Task: estimate the HSE06 on r²SCAN+rVV10 geometries result for an unsupported (110) nanosheet comprising 6 cationic layers of t-HfO2 (P42/nmc) (reference cell for hkl: 3.6 × 3.6 × 5.2 Å, adsorbate loading per face: 2 HCl per 26 Å²) (remark: not checked against measurements; it may have no barrier to the lower form; the bare film was held to its symmetry; only metastable).
Answer: ΔE per adsorbed HCl with respect to the clean film (negative when adsorption is favored) -1.417 eV

Task: estimate the PBEsol on r²SCAN+rVV10 geometries result for a vacuum-separated Hf0.5Zr0.5O2 (011) slab containing 8 cation planes and constructed from the non-centrosymmetric orthorhombic structure (space group Pca2_1) (polar axis along c, alternating Hf and Zr planes, 1 HCl adsorbed per 37 Å² surface cell on each side) (remark: not checked against measurements; includes the effect of the field from its faces' net charge; it may have no barrier to the lower form; rough, as the bare film leaves this phase; only metastable).
Answer: ΔE per adsorbed HCl with respect to the clean film (negative when adsorption is favored) -1.111 eV

Task: estimate the one-shot HSE06 on r²SCAN+rVV10 orbitals and geometries result for a free-standing (100) film of 8 cation layers cut from tetragonal (P42/nmc) ZrO2 (indexed on a 3.6 × 3.6 × 5.2 Å cell, with 3 HF taken up on each face per 37 Å² cell) (remark: not checked against measurements; it may have no barrier to the lower form; rough, as the bare film leaves this phase; only metastable).
Answer: ΔE per adsorbed HF with respect to the clean film (negative when adsorption is favored) -1.529 eV